First-principles data

WMo3S8 [Pmm2], +2% biaxial strain in the (010) plane
functional: GFN1-xTB (tight binding)
remark: doubtful: it relaxed to a cell whose proportions differ from the given one's by over 8%
cell volume per atom: 18.2 A^3/atom

ordered Ta0.25Nb0.75O2 [Cmmm, orthorhombic]
functional: SevenNet-0 (machine-learned potential)
cell volume per atom: 12.2 A^3/atom

ordered BiSbSe1.5S0.5Te [Pm, monoclinic]
functional: PET-OMAD-S+D3(BJ) (machine-learned potential)
cell volume per atom: 26.8 A^3/atom

ordered LiCd0.5Zn0.5F3 [R3, rhombohedral], +0.8% [11-20] uniaxial strain
functional: WC
cell volume per atom: 11.1 A^3/atom

WTi4C5 [R-3m, rhombohedral]
functional: r2SCAN
cell volume per atom: 10.2 A^3/atom

MgZnHfSnO6 [R3, rhombohedral]
functional: PBEsol
cell volume per atom: 11.3 A^3/atom

LiTb4CrO8 [Cmmm]
functional: PBE+U
cell volume per atom: 11.9 A^3/atom

PtPdAu2 [P2/m], +1.5% uniaxial strain along [001]
functional: PBE
cell volume per atom: 16.7 A^3/atom

TaW3S8 [Pmm2, orthorhombic], +1% (010) biaxial strain
functional: r2SCAN+D3(BJ)
cell volume per atom: 18.6 A^3/atom

VTaSi2 [Immm, orthorhombic]
functional: PBE
cell volume per atom: 14.5 A^3/atom

Ge2SbAuTe5 [P3m1, trigonal]
functional: SevenNet-l3i5 (machine-learned potential)
cell volume per atom: 28.6 A^3/atom

NiZnSn8 [C222, orthorhombic], -0.75% (100) biaxial strain
functional: PBE
cell volume per atom: 24.7 A^3/atom